Au (Fm-3m) was studied in PBE, where its incompressibility equals 140 GPa. In the lab, it shows a bulk modulus of 171 GPa. Sn3Ge7 (R3m, #160) was studied in PET-OMat-S (machine-learned potential), where its incompressibility equals 47 GPa. Mg2Zn5STe6 (R3m, #160) was studied in SevenNet-0+D3(BJ) (machine-learned potential), where its incompressibility equals 46 GPa. Within SevenNet-l3i5 (machine-learned potential), InGa2SbAs2 (P3m1, #156) is found to have an incompressibility of 44 GPa. Al3P2As (P3m1, #156) was studied in GFN1-xTB (tight binding), where its incompressibility equals 69 GPa. Within RPBE, Co (Fm-3m) is found to have an incompressibility of 189 GPa. In experiments on it, the bulk modulus is 187 GPa (fcc). LaIn3 (Pm-3m, #221) was studied in PW91, where its incompressibility equals 50 GPa. Ag9InSbBi (P3m1) was studied in PET-OMAD-S (machine-learned potential), where its incompressibility equals 92 GPa. Within PET-OMat-S (machine-learned potential), YGa2Al3N6 (P3m1) (remark: doubtful: the cell is unstable against strain in DFT) is found to have an incompressibility of 157 GPa. Within LDA, Se (P3_121, #152) is found to have an incompressibility of 39 GPa. Experiment gives Se (P3121) a bulk modulus of 8.3 GPa (298 K). Within SevenNet-0 (machine-learned potential), fluorite CdF2 (Fm-3m) (on the lattice of CaF2) is found to have an incompressibility of 83 GPa. In experiments on unstrained CdF2 (Fm-3m), the bulk modulus is 105.4 GPa (adiabatic). Within MACE-MPA-0 (machine-learned potential), TaTiGe2Si2 (F222, #22) is found to have an incompressibility of 170 GPa. Within EAM (force field), MgAg2 (Fd-3m, #227) is found to have an incompressibility of 79 GPa. Ba2CoMoO6 (P4/mmm) was studied in MACE-MPA-0 (machine-learned potential), where its incompressibility equals 96 GPa. Ga6SbBi5 (Pmm2) was studied in MACE-MPA-0 (machine-learned potential), where its incompressibility equals 45 GPa. Within CHGNet 0.3.0 (machine-learned potential), SnCdZn4O6 (R3, #146) is found to have an incompressibility of 89 GPa. TaNbP2 (C2, #5) was studied in PET-MAD-S 1.6+D3(BJ) (machine-learned potential), where its incompressibility equals 172 GPa. Within PET-OMat-S (machine-learned potential), In5AlSbPAs4 (Pm, #6) is found to have an incompressibility of 49 GPa. wurtzite CdO was studied in MACE-MPA-0 (machine-learned potential), where its incompressibility equals 91 GPa. As measured, CdO (monteponite, Fm-3m) has a bulk modulus of 148 GPa (298 K, isothermal, K' fixed at 4). Mn3Ni3Ge2 (Amm2) was studied in PET-OMat-S (machine-learned potential), where its incompressibility equals 93 GPa. Within MACE-MPA-0+D3(BJ) (machine-learned potential), TiNbI8 (C2, #5) is found to have an incompressibility of 13 GPa. CrTaC2 (P4/mmm, #123) was studied in PET-OMat-S (machine-learned potential), where its incompressibility equals 244 GPa. Ti3PtSi4 (Pm) was studied in MACE-MPA-0 (machine-learned potential), where its incompressibility equals 131 GPa. Co4Cu (Cm, #8) was studied in MEAM (force field), where its incompressibility equals 194 GPa. BaSr2Hf3O9 (P4/mmm, #123) was studied in MACE-MPA-0+D3(BJ) (machine-learned potential), where its incompressibility equals 168 GPa. Within PBEsol, NaCl-type GaP is found to have an incompressibility of 100 GPa. In experiments on GaP (cubic, F-43m), the bulk modulus is 89 GPa. Within LDA, LiCdPtSn (F-43m, #216) is found to have an incompressibility of 112 GPa. Within PBE, TiNiSi2 (P4/mmm, #123) is found to have an incompressibility of 155 GPa. Within r2SCAN+D4, GaS (Fm-3m, #225) is found to have an incompressibility of 83 GPa. When GaS (P63/mmc) is measured, the bulk modulus is 37 GPa. Sc3LaO6 (R3, #146) was studied in MACE-MPA-0 (machine-learned potential), where its incompressibility equals 136 GPa. Within PBE+D3, InGaS2 (P-6m2) is found to have an incompressibility of 32 GPa. InGa2AlSb4 (Cm, #8) was studied in PET-OMat-S (machine-learned potential), where its incompressibility equals 42 GPa.